Computed values

With r2SCAN+D3(BJ)-ATM, we obtain for neutral V_Ga (site 1 of 8) in ordered GaSe0.375S0.625 (space group P1, No. 1) (32-atom cell, chemical potentials of the pure elements) (remark: doubtful: it includes the strain energy of another functional's geometry) a defect formation enthalpy ΔH_f of 3.6 eV.

With r2SCAN+D3(BJ), we obtain for neutral In_Se (next to 3 In) in GaInSSe (space group R3m, No. 160) (32-atom cell, chemical potentials of the pure elements) (remark: doubtful) a defect formation enthalpy ΔH_f of 3.0 eV.

Calculations on neutral V_Se (site 2 of 4) in Se2S (space group P1, No. 1) (36-atom supercell, S-rich conditions) with LDA (remark: doubtful: it includes the strain energy of another functional's geometry) yield a defect formation enthalpy ΔH_f of 0.6 eV.

With r2SCAN+SOC, we obtain for neutral V_La in Ga2AuLa (space group R-3m, No. 166) (32-atom cell, chemical potentials of the pure elements) a defect formation enthalpy ΔH_f of 3.9 eV.

With LDA, we obtain for neutral V_Te (site 2 of 4) in SnPb2SeTe2 (space group P1, No. 1) (24-atom cell, chemical potentials of the pure elements) (remark: doubtful: it includes the strain energy of another functional's geometry) a defect formation enthalpy ΔH_f of 2.1 eV.

Calculations on a neutral Pd-on-As antisite in La2PdAs (space group Cmcm) (32-atom cell, from the pure elements) with PBEsol yield a defect formation enthalpy ΔH_f of 2.3 eV.

With PBEsol, we obtain for neutral V_Pt (site 1 of 5) in Pt8La2P (space group Cm, No. 8) (33-atom cell, chemical potentials of the pure elements) a defect formation enthalpy ΔH_f of 1.7 eV.

Calculations on neutral S_Se (site 2 of 2) in Ge6S3Se2Te (space group Cm, No. 8) (36-atom cell, chemical potentials of the pure elements) with LDA (remark: doubtful: it includes the strain energy of another functional's geometry) yield a defect formation enthalpy ΔH_f of -0.2 eV.

With HSE06, we obtain for neutral V_Ir in Ir3Ru3W2 (space group P-6m2, No. 187) (24-atom cell, chemical potentials of the pure elements) (remark: doubtful: it includes the strain energy of another functional's geometry) a defect formation enthalpy ΔH_f of 4.3 eV.

With PBEsol, we obtain for neutral O_i in In2PtSc (space group C2/m, No. 12) (32-atom cell, chemical potentials of the pure elements) a defect formation enthalpy ΔH_f of -2.4 eV.

Calculations on a neutral Ca vacancy (site 1 of 2) in Ca3Pt4Ga4 (space group I-42m) (33-atom cell, from the pure elements) with HSE06 (remark: doubtful: it includes the strain energy of another functional's geometry) yield a defect formation enthalpy ΔH_f of 2.6 eV.

Calculations on neutral Se_i in Sn4S3Se4Te (space group R3m, No. 160) (24-atom cell, chemical potentials of the pure elements) with r²SCAN yield a defect formation enthalpy ΔH_f of 1.6 eV.

Calculations on neutral Zn_Fe in Zn4FeSc (space group F-43m, No. 216) (24-atom cell, chemical potentials of the pure elements) with HSE06 (remark: doubtful: it includes the strain energy of another functional's geometry) yield a defect formation enthalpy ΔH_f of 0.2 eV.

Calculations on neutral V_B (next to 1 B) in RhW3B3 (space group Cmcm, No. 63) (42-atom cell, chemical potentials of the pure elements) with PET-OMAD-S (machine-learned potential) yield a defect formation enthalpy ΔH_f of 1.2 eV.

With r2SCAN+rVV10, we obtain for neutral Vac_Ti in TaTiVC3 (space group P3m1, No. 156) (24-atom cell, chemical potentials of the pure elements) a defect formation enthalpy ΔH_f of 7.0 eV.

Calculations on a neutral Al vacancy (next to 8 Al, 3 Nb and 1 W) in NbWAl6 (space group C2/m) (24-atom cell, from the pure elements) with optB88-vdW (remark: doubtful: it includes the strain energy of another functional's geometry) yield a defect formation enthalpy ΔH_f of 1.1 eV.

Calculations on neutral V_Ni (next to 3 Hf, 4 Si and 1 Ti) in Ni2TiHfSi2 (space group R3m, No. 160) (24-atom cell, chemical potentials of the pure elements) with r²SCAN yield a defect formation enthalpy ΔH_f of 1.7 eV.

Calculations on neutral V_Co in Al2CoTi (space group P4/mmm, No. 123) (32-atom cell, chemical potentials of the pure elements) with HSE06 (remark: doubtful: it includes the strain energy of another functional's geometry) yield a defect formation enthalpy ΔH_f of 0.7 eV.

With r²SCAN, we obtain for neutral V_Ag in Al4AgCo2 (space group R-3m, No. 166) (28-atom cell, chemical potentials of the pure elements) a defect formation enthalpy ΔH_f of 0.6 eV.

With HSE06, we obtain for neutral V_Sn (site 2 of 2) in BiSn5Y8 (space group I-4, No. 82) (28-atom cell, chemical potentials of the pure elements) (remark: doubtful: it includes the strain energy of another functional's geometry) a defect formation enthalpy ΔH_f of 3.5 eV.

With r²SCAN, we obtain for a neutral La-on-Ru antisite (site 1 of 3) in La2Ru3RhGe4 (space group P-4m2) (30-atom cell, from the pure elements) a defect formation enthalpy ΔH_f of 2.9 eV.

With r2SCAN+D4, we obtain for a neutral Ga-on-In antisite (next to 1 As and 3 N) in InGaNAs (space group Cm) (32-atom cell, from the pure elements) a defect formation enthalpy ΔH_f of 0.1 eV.

With LDA, we obtain for neutral Zn_i in GaZnCr4S8 (space group I-4m2, No. 119) (28-atom cell, chemical potentials of the pure elements) (remark: doubtful: it includes the strain energy of another functional's geometry) a defect formation enthalpy ΔH_f of 1.4 eV.

With r2SCAN+D4, we obtain for neutral V_Na in NaC2O2 (space group P2_1/c, No. 14) (40-atom cell, chemical potentials of the pure elements) (remark: doubtful: it includes the strain energy of another functional's geometry) a defect formation enthalpy ΔH_f of 4.0 eV.